- the aqueous conversion of [Cr(C2H6NO)(H2O)4]²⁺ (octahedral, quartet, ligand bound by 1 alcohol O and 1 amine N) to [Cr(C2H7NO)(OH)(H2O)3]²⁺ (octahedral, quartet, ligand bound by 1 alcohol OH and 1 amine N, protonated at coordinated alcohol O), balanced by liquid water; ligand, in any protonation state: ethanolamine: PBE0-D3(BJ)/SMD//B3LYP-D4 with no outer waters (remark: not checked against measurements) standard free energy change ΔG° at 25 °C 7.1 kJ/mol
- aqueous conversion of [Ce(C6H5O7)(OH)(H2O)4]⁻ (distorted dodecahedral, doublet, ligand bound by 1 alcohol OH and 2 carboxyl O, protonated at coordinated alcohol O) to [Ce(C6H5O7)(OH)(H2O)2]⁻ (octahedral, doublet, ligand bound by 1 alcohol OH and 2 carboxyl O, protonated at coordinated alcohol O), balanced by liquid water; ligand, in any protonation state: citrate: LC-ωPBE-D3(BJ)/SMD//B3LYP-D4 with no outer waters (remark: not checked against measurements) standard free energy change ΔG° at 25 °C -10.3 kJ/mol
- formation of trigonal-bipyramidal [MgBr(H$_{2}$O)$_{4}$]⁺(aq) from octahedral [MgBr(H$_{2}$O)$_{5}$]⁺(aq) (both singlets), balanced with H2O(l): PBE0-D3(BJ)/SMD//B3LYP-D4 with no outer waters (remark: not checked against measurements) standard free energy change ΔG° at 25 °C 11.7 kJ/mol
- aqueous conversion of [Ge(C2H2O3)(OH)3]⁻ (trigonal bipyramidal, singlet, ligand bound by 1 alcohol O and 1 carboxyl O) to [Ge(C2H3O3)(OH)4]⁻ (trigonal bipyramidal, singlet, ligand bound by 1 carboxyl O, protonated at alcohol O), balanced by liquid water; ligand, in any protonation state: glycolate: LC-ωPBE-D3(BJ)/SMD//B3LYP-D4 with no outer waters (remark: not checked against measurements) standard free energy change ΔG° at 25 °C 32.9 kJ/mol
- aqueous conversion of [ZnBr2(H2O)2] (tetrahedral, singlet) to [ZnBr2(H2O)3] (trigonal bipyramidal, singlet), balanced with H2O(l): ωB97M-V/SMD//B3LYP-D4 with no outer waters (remark: not checked against measurements) standard free energy change ΔG° at 25 °C 5.1 kJ/mol
- aqueous conversion of [Ru(C6H5O7)(H2O)3]⁻ (octahedral, singlet, ligand bound by 1 alcohol OH and 2 carboxyl O, protonated at coordinated alcohol O) to [Ru(C6H5O7)(H2O)4]⁻ (octahedral, singlet, ligand bound by 1 alcohol OH and 1 carboxyl O, protonated at coordinated alcohol O), balanced by liquid water; ligand, in any protonation state: citrate: PBE0-D3(BJ)/SMD//B3LYP-D4 with no outer waters (remark: not checked against measurements) standard free energy change ΔG° at 25 °C 31.6 kJ/mol
- aqueous conversion of [Zn(NO3)3(H2O)3]⁻ (octahedral, singlet, ligand bound by 3 O) to [Zn(NO3)3(H2O)]⁻ (octahedral, singlet, ligand bound by 5 O), balanced by liquid water; ligand, in any protonation state: nitrate: LC-ωPBE-D3(BJ)/SMD//B3LYP-D4 with no outer waters (remark: not checked against measurements) standard free energy change ΔG° at 25 °C -14.0 kJ/mol
- the aqueous conversion of [WO(C2HO4)(C2O4)2(H2O)]⁻ (pentagonal bipyramidal, singlet, ligand bound by 5 carboxyl O, protonated at carboxyl O) to [WO(C2HO4)(C2O4)2]⁻ (pentagonal bipyramidal, singlet, ligand bound by 6 carboxyl O, protonated at carboxyl O), balanced by liquid water; ligand, in any protonation state: oxalate: LC-ωPBE-D3(BJ)/SMD//B3LYP-D4 with no outer waters (remark: not checked against measurements) standard free energy change ΔG° at 25 °C -5.3 kJ/mol
- aqueous conversion of [Cd(CH2N5)(OH)(H2O)4] (distorted octahedral, singlet, ligand bound by 1 ring N) to [Cd(CH2N5)(OH)(H2O)2] (tetrahedral, singlet, ligand bound by 1 ring N), balanced by liquid water; ligand, in any protonation state: 5-aminotetrazolate: r2SCAN-D4/SMD//B3LYP-D4 with no outer waters (remark: not checked against measurements) standard free energy change ΔG° at 25 °C 8.8 kJ/mol
- aqueous conversion of [Co(C5H7NO4)(H2O)3] (octahedral, quartet, ligand bound by 1 amine N and 2 carboxyl O) to [Co(C5H7NO4)(H2O)5] (octahedral, quartet, ligand bound by 1 carboxyl O), balanced by liquid water; ligand, in any protonation state: L-glutamate: ωB97M-V/SMD//B3LYP-D4 with no outer waters (remark: not checked against measurements) standard free energy change ΔG° at 25 °C 37.6 kJ/mol
- aqueous conversion of [La(C6H4O2)2(H2O)5]⁻ (distorted capped square antiprismatic, singlet, ligand bound by 4 phenolic O) to [La(C6H4O2)2(H2O)5]⁻ (dodecahedral, singlet, ligand bound by 3 phenolic O), ligand, in any protonation state: catecholate: PBE0-D3(BJ)/SMD//B3LYP-D4 with no outer waters (remark: not checked against measurements) standard free energy change ΔG° at 25 °C 4.0 kJ/mol
- aqueous conversion of [Mg(NO3)(OH)(H2O)4] (octahedral, singlet, ligand bound by 1 O) to [Mg(NO3)(OH)(H2O)3] (trigonal bipyramidal, singlet, ligand bound by 1 O), balanced by liquid water; ligand, in any protonation state: nitrate: ωB97M-V/SMD//B3LYP-D4 with no outer waters (remark: not checked against measurements) standard free energy change ΔG° at 25 °C 11.3 kJ/mol
- aqueous conversion of [CeF2(OH)(H2O)5]⁺ (dodecahedral, singlet) to [CeF2(OH)(H2O)4]⁺ (capped trigonal prismatic, singlet), balanced with H2O(l): LC-ωPBE-D3(BJ)/SMD//B3LYP-D4 with no outer waters (remark: not checked against measurements) standard free energy change ΔG° at 25 °C -7.6 kJ/mol
- aqueous conversion of [RuO3(C2H5NO2)(H2O)] (trigonal bipyramidal, triplet, ligand bound by 1 amine N, protonated at carboxyl O) to [RuO2(C2H4NO2)(OH)(H2O)] (octahedral, singlet, ligand bound by 1 amine N and 1 carboxyl O), balanced by liquid water; ligand, in any protonation state: glycinate: LC-ωPBE-D3(BJ)/SMD//B3LYP-D4 with no outer waters (remark: not checked against measurements) standard free energy change ΔG° at 25 °C 28.0 kJ/mol
- the aqueous conversion of [Hf(C6H12NO3)(OH)(H2O)2] (capped octahedral, singlet, ligand bound by 3 alcohol O and 1 amine N) to [Hf(C6H12NO3)(OH)(H2O)] (octahedral, singlet, ligand bound by 3 alcohol O and 1 amine N), balanced by liquid water; ligand, in any protonation state: triethanolamine: LC-ωPBE-D3(BJ)/SMD//B3LYP-D4 with no outer waters (remark: not checked against measurements) standard free energy change ΔG° at 25 °C -4.6 kJ/mol
- aqueous conversion of [Ru(C2H5O7P2)(OH)(H2O)2] (octahedral, triplet, ligand bound by 1 alcohol O and 2 phosphoryl O, protonated at phosphoryl O ×2) to [Ru(C2H6O7P2)(OH)2(H2O)2] (octahedral, triplet, ligand bound by 2 phosphoryl O, protonated at alcohol O and phosphoryl O ×2), balanced by liquid water; ligand, in any protonation state: 1-hydroxyethane-1,1-diphosphonate: ωB97M-V/SMD//B3LYP-D4 with no outer waters (remark: not checked against measurements) standard free energy change ΔG° at 25 °C 9.9 kJ/mol
- aqueous conversion of [La(C2H5O7P2)(H2O)5] (distorted dodecahedral, singlet, ligand bound by 3 phosphoryl O, protonated at alcohol O and phosphoryl O) to [La(C2H5O7P2)(H2O)6] (dodecahedral, singlet, ligand bound by 2 phosphoryl O, protonated at alcohol O and phosphoryl O), balanced by liquid water; ligand, in any protonation state: 1-hydroxyethane-1,1-diphosphonate: PBE0-D3(BJ)/SMD//B3LYP-D4 with no outer waters (remark: not checked against measurements) standard free energy change ΔG° at 25 °C 10.2 kJ/mol
- the aqueous conversion of [Sr(C6H5O2)(H2O)7]⁺ (square antiprismatic, singlet, ligand bound by 1 phenolic O, protonated at phenolic O) to [Sr(C6H5O2)(H2O)5]⁺ (pentagonal bipyramidal, singlet, ligand bound by 1 phenolic O and 1 phenolic OH, protonated at coordinated phenolic O), balanced by liquid water; ligand, in any protonation state: catecholate: ωB97M-V/SMD//B3LYP-D4 with no outer waters (remark: not checked against measurements) standard free energy change ΔG° at 25 °C -2.5 kJ/mol
- aqueous conversion of [HfF4(H2O)4] (dodecahedral, singlet) to [HfF4(H2O)2] (octahedral, singlet), balanced with H2O(l): r2SCAN-D4/SMD//B3LYP-D4 with no outer waters (remark: not checked against measurements) standard free energy change ΔG° at 25 °C -24.0 kJ/mol
- the aqueous conversion of [Ca(C2H4O7P2)(H2O)5]²⁻ (pentagonal bipyramidal, singlet, ligand bound by 2 phosphoryl O, protonated at alcohol O) to [Ca(C2H4O7P2)(H2O)4]²⁻ (pentagonal bipyramidal, singlet, ligand bound by 3 phosphoryl O, protonated at alcohol O), balanced by liquid water; ligand, in any protonation state: 1-hydroxyethane-1,1-diphosphonate: ωB97M-V/SMD//B3LYP-D4 with no outer waters (remark: not checked against measurements) standard free energy change ΔG° at 25 °C -6.1 kJ/mol
- the aqueous conversion of [Ir(C2H7NO)(H2O)4]³⁺ (octahedral, singlet, ligand bound by 1 alcohol OH and 1 amine N, protonated at coordinated alcohol O) to [Ir(C2H7NO)(H2O)5]³⁺ (octahedral, singlet, ligand bound by 1 amine N, protonated at alcohol O), balanced by liquid water; ligand, in any protonation state: ethanolamine: PBE0-D3(BJ)/SMD//B3LYP-D4 with no outer waters (remark: not checked against measurements) standard free energy change ΔG° at 25 °C 13.6 kJ/mol
- aqueous conversion of [Y(C2H7O7P2)(H2O)6]²⁺ (square antiprismatic, singlet, ligand bound by 2 phosphoryl O, protonated at alcohol O and phosphoryl O ×3) to [Y(C2H7O7P2)(H2O)8]²⁺ (capped square antiprismatic, singlet, ligand bound by 1 phosphoryl O, protonated at alcohol O and phosphoryl O ×3), balanced by liquid water; ligand, in any protonation state: 1-hydroxyethane-1,1-diphosphonate: PBE0-D3(BJ)/SMD//B3LYP-D4 with no outer waters (remark: not checked against measurements) standard free energy change ΔG° at 25 °C 31.1 kJ/mol
- aqueous conversion of [WCl2(OH)4]²⁻ (octahedral, triplet) to [WOCl2(OH)2]²⁻ (trigonal bipyramidal, singlet), balanced with H2O(l): r2SCAN-D4/SMD//B3LYP-D4 with no outer waters (remark: not checked against measurements) standard free energy change ΔG° at 25 °C 57.7 kJ/mol
- aqueous conversion of [Ca(C4H5O6)(H2O)7]⁺ (square antiprismatic, singlet, ligand bound by 1 carboxyl O, protonated at alcohol O ×2 and carboxyl O) to [Ca(C4H5O6)(H2O)6]⁺ (capped trigonal prismatic, singlet, ligand bound by 1 carboxyl O, protonated at alcohol O ×2 and carboxyl O), balanced by liquid water; ligand, in any protonation state: L-tartrate: LC-ωPBE-D3(BJ)/SMD//B3LYP-D4 with no outer waters (remark: not checked against measurements) standard free energy change ΔG° at 25 °C -8.4 kJ/mol